DFT results

Ba2Ni3S5 (Cmmm, #65) was studied in DFT-PBEsol, where its D(E) averaged from about 0.2 eV below to about 0.2 eV above E_F equals 0.885 states/eV per atom, its DOS spin polarization near E_F equals -12.61 % and its maximum site-projected spin moment equals 0.230 μ_B.
ordered In0.4Ga0.2Al0.4N (R3m, #160) (uniaxial strain ∥ [1-100]: -1%) was studied in DFT-r2SCAN, where its calculated E_gap equals 1.2 eV.
Within DFT-PBEsol, K2Na2SnO4 (C2/m, #12) is found to have a lowest optical phonon frequency at Γ (imaginary shown as negative) of 112.3 cm⁻¹.
IrRh (R-3m) was studied in DFT-r2SCAN, where its basal-plane ρ_e-ph at 300 K equals 5.590 μΩ cm, its c-axis electron-phonon resistivity at 300 K equals 5.891 μΩ cm, its electron-phonon coupling constant λ equals 0.440 and its mean free path l_e of conduction electrons at 300 K equals 7.006 nm.
Within DFT-r2SCAN, IrPdCuAl (F-43m, #216) (uniaxial strain ∥ [110]: +1%) is found to have a calculated E_gap of 0.0 eV.
Within WC, MgY2HfO6 (R-3) is found to have a hole effective mass (harmonic mean over directions) of 1.216 m_0.
Within SevenNet-0 (machine-learned potential), LiCuGa2S4 (I-4, #82) is found to have a maximum zone-centre phonon frequency ω_max of the modelled cell of 352.3 cm⁻¹.
FeNi2HgN (P4/mmm, #123) was studied in DFT-HSE06 (remark: doubtful), where its maximum site-projected spin moment equals 3.111 μ_B.
Within GFN1-xTB (tight binding), Ga2Al5As7 (R3m) is found to have a volume per atom of 22 Å^3/atom.
Within DFT-HSE06, Y3GaSe2 (Immm) is found to have a lowest optical phonon frequency at Γ (imaginary shown as negative) of 90.97 cm⁻¹.
Li2YInSeS3 (Pm, #6) was studied in PET-OMat-S+D3(BJ) (machine-learned potential), where its G_H equals 32.34 GPa, its E_Hill equals 80.59 GPa, its polycrystalline Poisson's ratio ν (Hill average) equals 0.246, its v_L (polycrystal) equals 4.781 km/s, its speed of sound (shear waves, polycrystal) equals 2.774 km/s and its θ_D^el equals 341.1 K.
Within PET-OMAD-S (machine-learned potential), ZrGeO4 (I41/a, #88) (under biaxial strain of +1.6% in the (100) plane) is found to have a lowest optical phonon frequency at Γ (imaginary shown as negative) of 155.8 cm⁻¹.
Within DFT-HSE06, ordered Mg0.5Zn0.5SnP1.5Sb0.5 (P1, #1) is found to have a calculated E_gap of 1.2 eV.
Within DFT (LDA), HgCdSSe (P63mc) is found to have a lowest optical phonon frequency at Γ (imaginary shown as negative) of 21.24 cm⁻¹.
Within DFT-r2SCAN, SrMg2TeO6 (R-3, #148) is found to have a calculated E_gap of 3.8 eV.
YTiCu2 (P4/mmm) (on the lattice of YTiRu2) was studied in HSE12s, where its net spin moment equals 0.4 μ_B/atom.
Within DFT (LDA), MgLaCu2 (Fm-3m, #225) (under biaxial strain of +1.2% in the (111) plane) is found to have a volume per atom of 19 Å^3/atom.
ordered Sn0.1Ge0.9 (I-4m2, #119) was studied in optPBE-vdW, where its D(E) averaged from about 0.2 eV below to about 0.2 eV above E_F equals 0.061 states/eV per atom.
Within DD-RSH-CAM, CsRbTeF6 (P3, #143) (under biaxial strain of +0.5% in the (0001) plane) is found to have a calculated min. direct gap of 9.127 eV.
ZB InP (under +5.4% shear between [001] and [110]) was studied in HSEsol, where its lowest optical phonon frequency at Γ (imaginary shown as negative) equals 303.4 cm⁻¹.
Within DFT (LDA), CdTe (C2) (remark: doubtful: the gap is so narrow that the bands may be crossed or inverted) is found to have a calculated E_gap of 0.0 eV. In experiments on CdTe (F-43m), the band gap is 1.45 eV (bulk).
Within PET-OMAD-S (machine-learned potential), Sr2BiI (R-3m, #166) is found to have a bulk modulus B_0 of 21 GPa.
Hf2SnPbO8 (C2, #5) was studied in DFT-PBEsol, where its formation energy equals -2.4 eV atom⁻¹.
BeZn4S4Te (R3m, #160) was studied in DFT-PBEsol, where its lowest optical phonon frequency at Γ (imaginary shown as negative) equals 36.24 cm⁻¹.
SiC (P-6m2, #187) (pressurized to 3 GPa) was studied in DFT-HSE06, where its calculated min. direct gap equals 2.657 eV. When SiC (cubic, F-43m) at ambient pressure is measured, the smallest direct gap is 6.0 eV (300 K).
HfZrO (P3m1, #156) was studied in DFT-PBEsol, where its lowest optical phonon frequency at Γ (imaginary shown as negative) equals 101.2 cm⁻¹, its basal-plane ρ_e-ph at 300 K equals 37.35 μΩ cm, its c-axis electron-phonon resistivity at 300 K equals 13.91 μΩ cm, its electron-phonon coupling constant λ equals 0.341 and its mean free path l_e of conduction electrons at 300 K equals 7.544 nm.
ordered Cd0.2Hg0.4Zn0.4Se (R3m, #160) ((0001) plane strained biaxially by +3.6%, remaining dimensions unchanged) was studied in Stillinger-Weber (force field), where its energy difference ΔE with respect to the unstrained lattice equals 28.22 meV/atom and its average in-plane stress (tensile positive) equals 4.600 GPa.
Within DFT (LDA), K3SH (Pm-3m, #221) is found to have a polycrystalline Poisson's ratio ν (Hill average) of 0.211, a v_L (polycrystal) of 4.630 km/s, a speed of sound (shear waves, polycrystal) of 2.801 km/s and a θ_D^el of 323.1 K.
Within PET-OMAD-S (machine-learned potential), YAgZn (P-6m2, #187) is found to have a C44 of 20.37 GPa, a maximum zone-centre phonon frequency ω_max of the modelled cell of 182.1 cm⁻¹, a polycrystalline Poisson's ratio ν (Hill average) of 0.339, a v_L (polycrystal) of 3.812 km/s, a speed of sound (shear waves, polycrystal) of 1.881 km/s and a θ_D^el of 230.8 K.
Ba2RuH6 (Fm-3m, #225) was studied in DFT-r2SCAN, where its electron effective mass equals 1.11 m_0.
Within DFT-HSE06, InSiCN (P3m1, #156) is found to have a calculated E_gap of 2.7 eV.
Within DFT-r2SCAN, hexagonal WC (P-6m2) (+3% biaxial strain in the (11-20) plane, other dimensions held) is found to have an average nearest-neighbour interatomic distance of 2.238 Å, a shortest C nearest-neighbour distance of 2.238 Å and a d_max from C to its first coordination shell of 2.262 Å.